Calculated properties

NiV2 (#139)
functional: PBEsol
calculated VBM–CBM gap: 0.00 eV

Ti2Zr2S7Se (#8), at a pressure of 4 GPa
functional: r²SCAN
lattice constant a: 12.02 angstrom
cell length b: 7.250 angstrom
c-axis lattice parameter: 6.878 angstrom
crystallographic density Dx: 3.905 g cm⁻³
average nearest-neighbour interatomic distance: 2.446 angstrom
⟨dNN⟩ (Ti site, 6-fold coordination): 2.436 angstrom

Cd2SnCaO4 (#1)
functional: OFR2
remark: doubtful: it includes the strain energy of another functional's geometry
total energy with respect to the Pmm2-ordered phase: -19.56 meV per atom

As2SSe2 (C2/m), at 0.5 GPa
functional: GW (G0W0@HSE06)
calculated VBM–CBM gap: 1.32 eV
measured: As2SSe2 (amorphous) at ambient pressure: optical gap 1.62 eV (298 K, glass; edge at 15% transmission, 0.178 cm thick (absorption about 8 cm-1), optical transmission)